DFT results

orthorhombic distrontium silicide, -0.75% equibiaxial strain in (010)
functional: PET-MAD-S 1.6 (machine-learned potential)
strain-induced change in total energy: 0.702 meV/atom
average in-plane stress (σ_xx + σ_yy)/2 (tensile > 0): -0.442 GPa

LiHg3 (P63/mmc), +1.2% biaxial strain in the (0001) plane
functional: PET-OMat-S (machine-learned potential)
strain-induced change in total energy: 0.660 meV/atom
average in-plane stress (σ_xx + σ_yy)/2 (tensile > 0): 0.357 GPa

tetragonal MnFeCo (I4mm), -3% axial strain along [110] at fixed cross-section
functional: MEAM (force field)
strain-induced change in total energy: 7.632 meV/atom
uniaxial stress (tension positive): -7.123 GPa

orthorhombic CoNiSi2 (Pmm2), [001], [010] shear strain component = +3%
functional: PET-OMat-S (machine-learned potential)
strain-induced change in total energy: 4.061 meV/atom
τ: 3.811 GPa

orthorhombic GaB5As6 (Pmm2), -3% axial strain along [001] at fixed cross-section
functional: r²SCAN
strain-induced change in total energy: 10.72 meV/atom
uniaxial stress (tension positive): -7.634 GPa

rhombohedral NaLiSb2F12 (R-3m), +1.6% (10-10) biaxial strain, out-of-plane dimension fixed
functional: RPBE
strain-induced change in total energy: 1.510 meV/atom
average in-plane stress (σ_xx + σ_yy)/2 (tensile > 0): 0.754 GPa

ordered MoS0.5Se1.5, ultrathin sheet, in-plane strain: +2.25%, biaxial
functional: GFN1-xTB (tight binding)
strain-induced change in total energy: 9.611 meV/atom
average in-plane stress (tensile positive): 2.040 N/m

filled skutterudite LaFe4P12, +1% equibiaxial strain in (001)
functional: MACE-MPA-0 (machine-learned potential)
strain-induced change in total energy: 3.404 meV/atom
average in-plane stress (σ_xx + σ_yy)/2 (tensile > 0): 3.786 GPa

Mo4S6TeSe, ultrathin sheet, in-plane strain: +3%, biaxial
functional: Stillinger-Weber (force field)
strain-induced change in total energy: 18.61 meV/atom
average in-plane stress (tensile positive): 3.104 N/m

monoclinic SnGeSi2O8 (Pm), -2% equibiaxial strain in (001)
functional: MACE-MPA-0 (machine-learned potential)
strain-induced change in total energy: 9.283 meV/atom
average in-plane stress (σ_xx + σ_yy)/2 (tensile > 0): -7.896 GPa

tetragonal Mg2SnSiN4 (I-4), uniaxial [001] strain of -1.6%
functional: PET-OMAD-S+D3(BJ) (machine-learned potential)
strain-induced change in total energy: 0.427 meV/atom
uniaxial stress (tension positive): -0.792 GPa

orthorhombic TiNbO4 (Cmmm), [001], [010] shear strain component = +2.25%
functional: MACE-MPA-0 (machine-learned potential)
strain-induced change in total energy: 1.515 meV/atom
τ: 1.874 GPa

Hg2SSe (P3m1), -3% biaxial strain in the (0001) plane
functional: SevenNet-0 (machine-learned potential)
strain-induced change in total energy: 11.21 meV/atom
average in-plane stress (σ_xx + σ_yy)/2 (tensile > 0): -2.061 GPa

NaLi2H3 (P-3m1), -2% uniaxial strain along [11-20]
functional: MACE-MPA-0 (machine-learned potential)
strain-induced change in total energy: 0.916 meV/atom
uniaxial stress (tension positive): -1.473 GPa

rhombohedral ZrTi4V2N7 (R3m), +1% equibiaxial strain in (0001)
functional: PET-OMat-S (machine-learned potential)
strain-induced change in total energy: 2.541 meV/atom
average in-plane stress (σ_xx + σ_yy)/2 (tensile > 0): 4.026 GPa

tetragonal Ba2InTaO6 (barium indium tantalate) (P4/mmm), -0.5% equibiaxial strain in (110)
functional: GGA-PBEsol
strain-induced change in total energy: 0.581 meV/atom
average in-plane stress (σ_xx + σ_yy)/2 (tensile > 0): -1.426 GPa

tetragonal BaSrZr2O6 (P4/mmm), uniaxial [100] strain of -0.8%
functional: MACE-MPA-0 (machine-learned potential)
strain-induced change in total energy: 0.821 meV/atom
uniaxial stress (tension positive): -2.202 GPa

orthorhombic Co2Cu2Al (Imm2), -1.5% axial strain along [100] at fixed cross-section
functional: EAM (force field)
remark: doubtful: it relaxed to a cell whose proportions differ from the given one's by over 8%
strain-induced change in total energy: 1.497 meV/atom
uniaxial stress (tension positive): -2.654 GPa

monoclinic ordered Zr0.125Ti0.875N (C2/m), +1% (001) biaxial strain, out-of-plane dimension fixed
functional: GFN1-xTB (tight binding)
strain-induced change in total energy: 3.885 meV/atom
average in-plane stress (σ_xx + σ_yy)/2 (tensile > 0): 5.081 GPa

Ba2CuTlO5 (Tl-1201), +2% equibiaxial strain in (001)
functional: GGA-PBE
strain-induced change in total energy: 5.348 meV/atom
average in-plane stress (σ_xx + σ_yy)/2 (tensile > 0): 2.575 GPa

rhombohedral CdSnO3 (cadmium metastannate) (R32), +3% (0001) biaxial strain, out-of-plane dimension fixed
functional: PBE+D3(BJ)
strain-induced change in total energy: 25.69 meV/atom
average in-plane stress (σ_xx + σ_yy)/2 (tensile > 0): 9.524 GPa

hexagonal K6ZnS4 (P63mc), +1.5% axial strain along [11-20] at fixed cross-section
functional: MACE-MPA-0 (machine-learned potential)
strain-induced change in total energy: 0.808 meV/atom
uniaxial stress (tension positive): 0.578 GPa

polar orthorhombic zirconia, uniaxial [100] strain of +2.4%
functional: MACE-MPA-0 (machine-learned potential)
strain-induced change in total energy: 5.187 meV/atom
uniaxial stress (tension positive): 5.566 GPa

tetragonal ordered Sc0.75Al0.25N (P4/mmm), uniaxial [110] strain of +1.2%
functional: GGA-PBEsol
strain-induced change in total energy: 1.577 meV/atom
uniaxial stress (tension positive): 4.087 GPa